1. zirconium molybdate, 2D sheet: PBE+D2 ionization potential (IP) 8.80 eV
2. monoclinic ordered Ge0.125Si0.875 in No. 6, -1.2% uniaxial strain along [001]: GFN1-xTB (tight binding) softest optical mode frequency at q = 0 (negative if unstable) 72.81 cm-1